Computed values

## a free-standing (101) film of 8 cation layers cut from polar orthorhombic (Pca21) HfO2, polar axis c, with 1 × (O added as a peroxide) on each face per 36 Å² cell
LDA on r²SCAN+rVV10 geometries results
remark: not checked against measurements; it may have no barrier to the lower form; only metastable
ΔE_vac (P+ surface minus P− surface): -1.96 eV

## a free-standing (001) film of 6 cation layers cut from polar orthorhombic (Pca21) Hf0.5Zr0.5O2, polar axis c, Hf and Zr in alternate planes, with 1 × (OH⁻ added on the positive face and H⁺ added on the negative face) per 26 Å² cell
PBEsol on r²SCAN+rVV10 geometries results
remark: not checked against measurements; sensitive to the arrangement of H
ΔE_vac (P+ surface minus P− surface): 0.15 eV

## polar o-phase (Pca21) ZrO₂ (011) film with 8 layers of metal ions and vacuum on both sides, polarization along c, 1 Cl⁻ adsorbed on the positive surface and 1 H⁺ on the negative surface per 38 Å² cell
HSE06 on r²SCAN+rVV10 geometries results
remark: not checked against measurements; sensitive to the arrangement of H
ΔE_vac (P+ surface minus P− surface): 2.79 eV

## isolated GaN(0001) slab of 2 cation planes built from the P6_3mc wurtzite phase, 2×2 surface unit cell, area 35 Å², 3 F⁻ added to the positively charged face and an equal number of H⁺ to the negatively charged face
r²SCAN on r²SCAN+rVV10 geometries results
remark: not checked against measurements; sensitive to the arrangement of H
ΔE_vac (P+ surface minus P− surface): 2.94 eV